Simulation summary

| crystal | functional | refractive index at 589 nm (across c) | refractive index at 589 nm (along c) |
|---|---|---|---|
| hexagonal RbNiF3 | r²SCAN+U shifted to the HSE06 gap | 1.54 | 1.55 |